Simulation summary

| crystal | symmetry | functional | E_f [eV per atom] |
|---|---|---|---|
| IrPdSi | P-62m, hexagonal | GGA-PBEsol | -0.57 |